Crystal  System  Functional  Remark  Result
bare (100)-oriented silicon surface with asymmetric dimers in a primitive (2×2) pattern  Cl atom (in Cl2Hf; bonded to Hf; one of 2 alike) of reacted HfCl4 (split into Cl2Hf (on Si) and 2 × Cl (on Si)), θ = 0.85 nm⁻²  PBEsol ΔSCF on r²SCAN+rVV10 geometries  its lab check passed, but had no case like this; other products may be lower  Cl 2p3/2 binding energy (referenced to the vacuum level of the adsorbate-free surface, calibrated to one measured line) 204.09 eV
bare Ru(0001)  Cl atom (bonded to 3 Ru of the surface) of reacted WOCl4 (split into Cl3OW (on Ru) and Cl (on Ru)), coverage 0.99 per nm²  PBEsol ΔSCF on r²SCAN+rVV10 geometries  its lab check passed, but had no case like this; other products may be lower  Cl 2p3/2 core-level binding energy relative to E_F (calibrated against one experimental peak) 198.99 eV